DFT results

1. amorphous In-Ga-Zn oxide (In:Ga:Zn = 1:3:2), O atom (neighbours Ga at 1.78 Å (which has 3 O), Ga at 1.90 Å (5 O), In at 2.35 Å (5 O); 3.76 Å from the defect) at an O vacancy holding one H (charge 0; as H on metal; the missing O was bonded to 1 In, 1 Ga and 1 Zn; nearest metals Zn at 1.9 Å, In at 2.2 Å, Ga at 2.9 Å, Zn at 3.3 Å and Zn at 3.7 Å): r2SCAN (remark: not checked against measurements; a learned potential made the glass; this form is never the stable one in HSE06) isotropic ¹⁷O hyperfine constant a_iso -17.0 MHz, principal ¹⁷O HFCC (smallest in magnitude) -6.1 MHz, intermediate-magnitude principal value of the ¹⁷O hyperfine tensor -6.6 MHz, principal ¹⁷O HFCC (largest in magnitude) -38.2 MHz